First-principles data

SbSCl9 [C2/m]; r2SCAN+rVV10; m$_h$* along b: 1.8 m_e; hole effective mass at 11 degrees from the crystallographic a direction: 13 m_e; effective hole mass along a direction tilted 11° from the normal to the a–b plane: 33 m_e
triclinic Sc$_3$Fe$_2$Ge$_4$ [P$\bar{1}$]; DFT-r2SCAN; heat of formation: -0.58 eV/atom
trigonal PdSeS [P3m1]; r2SCAN+rVV10; wavelength of the reflectance dip: 740 nm; reflectivity at the bottom of the spectral dip: 61 %
cubic Ba$_2$InRuO$_6$ [Fm$\bar{3}$m]; DFT-r2SCAN; Weiss constant θ: -153 K
SrAl2As2 [P2/m]; r2SCAN shifted to the HSE06 gap; static index of refraction (electronic only): 3.09; ε$_{inf}$: 9.53; refractive index at 589 nm: 3.66; Δn (long-wavelength limit): 0.032; optical birefringence at 589 nm: 0.225; E$_{onset}$ (direct absorption, α = 1/μm): 1.94 eV
La2Mg2Rh4B [I4/mmm]; DFT-r2SCAN; C$_{abs}$/V of a small sphere in water (400–700 nm): 16 μm²/μm³; C$_{abs}$/V of a small sphere in water (700–1350 nm): 5.9 μm²/μm³
orthorhombic Ba$_2$As$_2$S$_5$ [Pca2$_1$]; r2SCAN+rVV10; B/G: 1.81; longitudinal elastic wave velocity (v$_l$): 3.64 km s⁻¹; transverse speed of sound: 2.06 km s⁻¹; mean acoustic wave velocity: 2.29 km s⁻¹; Debye temperature T$_D$: 228 K; minimum lattice contribution to the thermal conductivity: 0.49 W/mK
orthorhombic YVRh$_2$Sb$_2$ [Pmn2$_1$]; r2SCAN shifted to the HSE06 gap; static index of refraction (electronic only): 4.23; ε$_{inf}$: 17.9; refractive index at 589 nm: 5.42; Δn (long-wavelength limit): 0.045; optical birefringence at 589 nm: 0.342; E$_{onset}$ (direct absorption, α = 1/μm): 1.51 eV
hexagonal YHfCoAs$_2$ [P6$_3$mc]; DFT-r2SCAN; effective mass of electrons: 0.54 m_e
tetragonal Nb$_2$MoIr [P4/mmm]; DFT-r2SCAN; reflectance at 450 nm: 58 %; reflectance at 550 nm: 63 %; reflectance at 633 nm: 69 %; reflectance at 650 nm: 69 %
trigonal Ba$_3$ScTa$_2$O$_9$ [P$\bar{3}$m1]; DFT-r2SCAN; imaginary dielectric function ε$_2$ (interband only) at 3 eV: 0.02; imaginary dielectric function ε$_2$ (interband only) at 5 eV: 1.8
trigonal CoSe [P$\bar{3}$m1]; r2SCAN+rVV10; effective mass of electrons in the (001) plane: 2.4 m_e; c-axis electron effective mass: 2.4 m_e